Q: What does B2GP-PLYP-D3(BJ)//ωB97X-D3(BJ) give for the reaction MnH(CO)(g) + e⁻ → Mn(CO)⁻(g) + H(g) (remark: not checked against measurements; spin-contaminated)?
A: The reaction threshold energy from thermochemistry at 0 K is 1.87 eV.

Task: estimate the HSE06 result for Ti_Mo + H adatom pair in a suspended 2H-MoSe2 monolayer (remark: the same atoms are lower as another defect; a lower bound, as the guest's own compounds aren't counted; not checked against measurements).
Answer: E_form (neutral, Mo-rich, Ti ref. hcp Ti, H ref. H2 gas) 0.15 eV and E_form (neutral, Se-rich, Ti ref. hcp Ti, H ref. H2 gas) -2.16 eV

Q: What does r2SCAN give for Sc-doped InGaZnO4 (R3m, 25% of Ga sites substituted, 3.1×10²¹ cm⁻³) (Ga and Zn ordered into separate layers, periodic impurities in the neutral charge state, lattice vectors from r2SCAN before doping, SOC off) (remark: not checked against measurements)?
A: The conduction band velocity renormalization v/v_undoped at the nominal Fermi level for one electron per dopant (corrected for Brillouin-zone folding) is 1.02, the fraction of spectral weight remaining in the unfolded conduction band at the one-electron-per-dopant filling level is 92 %, the site-projected CB weight on Sc (at the filling level for 1 electron/dopant) is 1.3 % and the host CB weight on the substitution site before doping (at EF for one electron per dopant) is 4.3 %.

Q: What does HSE06 on r2SCAN geometries give for an O atom (bonded to 1 In, 1 Ga and 1 Zn; 3.07 Å from the defect) at interstitial H (charge -1; as H on metal; nearest metals Zn at 1.7 Å, Ga at 1.8 Å, Zn at 2.2 Å, Ga at 2.9 Å and Ga at 3.1 Å) in amorphous InGaZnO4 with a low mass density of 5.53 g cm⁻³ (remark: such values missed their lab check; a learned potential made the glass; usually not the lowest form at this charge)?
A: The C_Q(¹⁷O) is 4.39 MHz.